First-principles data

## Al2Ge2O7 (P21/c)
HSE06 results
calculated band gap: 5.46 eV

## Ca2Ir3AgSn4 (P-4m2)
r2SCAN results
resistivity times mean free path along worst axis: 29.1 ×10⁻¹⁶ Ω m²

## C15H17N5O (No. 2)
r2SCAN+rVV10 results
mean electron mass: 5.70 m_e

## Ba2 N1 P2 Ru2 (No. 12)
r2SCAN results
quadrupole coupling size (N): 0.828 MHz
highest NQR line (N): 0.730 MHz

## H2 Hf1 Po1 (No. 160)
r2SCAN shifted to the HSE06 gap results
refractive index at 589 nm (across c): 2.89
refractive index at 589 nm (along c): 4.05

## C3 Nb2 Ta4 Zn3 (No. 15)
r2SCAN results
energy of formation: -0.45 eV/atom

## Ag2 O7 Se2 (No. 14)
r2SCAN results
mean electron mass: 0.43 m_e

## As1 B2 Ir5 Mg2 (No. 127)
r2SCAN results
colour CIELAB (L*): 74
colour CIELAB (a*): 1
colour CIELAB (b*): -2
colour CIELAB (C*): 2

## Al1 La1 Y2 (No. 123)
r2SCAN results
colour CIELAB (L*): 79
colour CIELAB (a*): 1
colour CIELAB (b*): -5
colour CIELAB (C*): 6

## Be4 Cr1 Ir1 (No. 216)
r2SCAN results
net moment: 0.50 μB/atom

## Cr1 Ga2 N2 V3 (No. 156)
r2SCAN results
log moment slope with log volume: 3.04
hydrostatic bulk modulus: 160 GPa

## Al2 Nb2 Ti1 (No. 127)
r2SCAN results
unscreened plasma energy of free electrons: 3.73 eV
least unscreened plasma energy over polarisations: 2.51 eV
lowest plasmon: 5.98 eV
sunlight absorbed by an opaque piece: 48 %
daylight through a 10 nm film: 26 %
width of hyperbolic range: 0.00 eV

## Co1 Mn2 Pd9 (No. 123)
r2SCAN results
shear modulus: 58.9 GPa
Young's modulus: 158 GPa
Poisson ratio: 0.34
density: 10.6 g/cm³
hydrostatic bulk modulus: 167 GPa
universal anisotropy index: 1.3

## As2 K2 Se6 Sn1 (No. 147)
r2SCAN+rVV10 results
volume: 28.7 Å³/atom

## Ir3 Mg2 Ni1 Si4 (No. 115)
r2SCAN results
wavelength (dip in reflectance): 630 nm
reflectance (dip in reflectance): 56 %

## LiNiO2 (lithium nickelate) (No. 12)
r2SCAN+U results
quadrupole coupling size (Ni): 19.3 MHz
highest NQR line (Ni): 9.74 MHz
field gradient Vzz (O): -6.08 ×10²¹ V/m²
field gradient's asymmetry (O): 0.22
quadrupole coupling size (O): 3.76 MHz
highest NQR line (O): 1.12 MHz

## Ag1 F6 Mg1 Pd1 (No. 15)
r2SCAN results
largest spin moment within a sphere: 0.65 μB

## Ba3Zn4Si2 (C2/m)
r2SCAN results
energy of formation: -0.37 eV/atom

## MgO (P63mc)
r2SCAN results
elastic constant (C11): 201 GPa
elastic constant (C12): 106 GPa
elastic constant (C13): 78.5 GPa
elastic constant (C33): 204 GPa
elastic constant (C44): 50.6 GPa

## Ag4 Au3 Pd1 (No. 12)
r2SCAN results
elastic constant (C44): 33.8 GPa
elastic constant (C55): 30.2 GPa
elastic constant (C66): 29.6 GPa
elastic constant (C15): 11.1 GPa
elastic constant (C25): -6.8 GPa
elastic constant (C35): -6.8 GPa

## Ga5 La2 Zn3 (No. 115)
r2SCAN results
energy of formation: -0.56 eV/atom

## Ga5 In6 Sn1 (No. 12)
r2SCAN results
unscreened plasma energy of free electrons: 7.49 eV
least unscreened plasma energy over polarisations: 6.95 eV
lowest plasmon: 12.17 eV
plasmonic quality −ε1/ε2 at 633 nm: 1.4
sunlight absorbed by an opaque piece: 15 %
daylight through a 10 nm film: 12 %

## MnPd2Au3 (Fddd)
r2SCAN results
field gradient Vzz (Mn): 0.64 ×10²¹ V/m²
field gradient's asymmetry (Mn): 0.47
quadrupole coupling size (Mn): 5.07 MHz
highest NQR line (Mn): 1.46 MHz
field gradient Vzz (Pd): -2.48 ×10²¹ V/m²
field gradient's asymmetry (Pd): 0.26

## Ca2LaMoO6 (P21/c)
r2SCAN+U results
energy above hull: 85 meV/atom
density: 4.95 g/cm³